{"formula": "N2NbZr", "sg": "#166", "xc": "GGA-PBE", "density of states within about 0.2 eV of the Fermi level [states/eV per atom]": 0.374, "mean Fermi velocity [10⁵ m/s]": 8.137}
{"formula": "ClNZr2", "sg": "#187", "case": "+2.4% biaxial strain in the (0001) plane", "xc": "MS2", "computed band gap [eV]": 0.00}
{"formula": "H2NiO2", "case": "2D slab", "xc": "HSE", "electron affinity [eV]": 0.99}
{"formula": "CdHgS2", "sg": "#31", "xc": "PBE+D3(BJ)", "volume [Å³ per atom]": 25.5}